Simulation summary

Ti2VAl in No. 123
functional: r2SCAN meta-GGA
C_abs/V of a small sphere in water (400–700 nm): 11 μm²/μm³
C_abs/V of a small sphere in water (700–1350 nm): 4.3 μm²/μm³

CsCuCo2Cl8 in No. 148
functional: r2SCAN+U+rVV10
electric field gradient (EFG) V_zz at cesium nuclei: 6.67 ×10²¹ V/m²
electric field gradient asymmetry η at the cesium nucleus: 0.00
modulus of the cesium nuclear quadrupole coupling e²Qq/h: 0.554 MHz
highest Cs NQR frequency: 0.119 MHz
electric field gradient (EFG) V_zz at copper nuclei: -0.41 ×10²¹ V/m²
electric field gradient asymmetry η at the copper nucleus: 0.00

RbNa2AuO2 in No. 58
functional: r2SCAN shifted to the HSE06 gap
refractive index in the long-wavelength limit: 1.87
ion-clamped dielectric constant: 3.51
optical constant n at 589 nm: 1.94
optical birefringence (λ → ∞): 0.104
birefringence at 589 nm: 0.121
Abbe number V_d: 18

LaSc2Zr in P4/mmm
functional: r2SCAN meta-GGA
mean Bader charge on lanthanum atoms: -0.26 e
mean Bader charge on scandium atoms: 0.81 e
mean Bader charge on zirconium atoms: -1.36 e